Computed values

Crystal; Space group; Method; Mass per unit volume [g cm⁻³]; Mean distance to the closest neighbouring atom [angstrom]; a [angstrom]; Cell parameter along the c axis [angstrom]; Mean distance between the potassium site and the 6 closest atoms [angstrom]
KTaSe2; P-6m2; r2SCAN; 6.928; 2.772; 3.599; 8.075; 3.191